Computed values

r2SCAN run on (011) orthorhombic niobium silicide NbSi₂ surface (#70), slab: large finished: fluorine adsorption energy calculated with the r²SCAN functional = -1.89 eV
r2SCAN+D4 run on trigonal AlSiTe₃ (#162) finished: calculated density = 4.95 g/cc, energy above the convex hull of competing phases = -8 meV per atom
r2SCAN+rVV10 run on orthorhombic terbium iridium selenide TbIrSe₃ (#63) finished: enthalpy of formation = -1.24 eV per atom
r2SCAN run on (201) tetragonal Pd-Au-Zn-Al compound Pd₃Au₃Zn₂Al₄ surface (#123) finished: surface energy = 1.06 J/m^2
r2SCAN run on trigonal Zr-Ti-Sn compound Zr₁₁TiSn₆ (#162) finished: net magnetization = 0.00 Bohr magnetons per atom
r2SCAN, against HSE06's band edges run on monoclinic ZrAs₂O₅ (#15), substitutional Ge impurity at the As site (Ge_As) finished: donor energy level below the bottom of the conduction band = 2.37 eV, acceptor level position above E_v = 2.04 eV, depth of the defect's deepest level from the nearer band edge = 2.04 eV
r2SCAN run on (001) triclinic SrCaPrSbO₆ surface (#2) finished: surface energy = 1.09 J/m^2
r2SCAN+U run on tetragonal manganese titanium oxide MnTiO₄ (#113) finished: net magnetization = 0.00 Bohr magnetons per atom